(110) Ag$_3$Br$_2$I surface [No. 139], 11.6-Å-thick slab by GGA-PBEsol → calculated band gap 0.92 eV
AlBN$_2$ [No. 156] by HSE06@PBE → calculated band gap 5.57 eV
Ge2Sc2Te5 [Cm] by GGA-PBE → calculated band gap 0.71 eV
PdPtSi$_2$ [No. 26] by GGA-PBEsol → calculated band gap 0.00 eV